1. the gas-phase reaction SiPh(OMe)3 + H2O → Si(OH)(OMe)3 + C6H6: ωB97M(2)//PBE0-D3(BJ) (remark: not checked against measurements) reaction enthalpy at 298 K -101.8 kJ/mol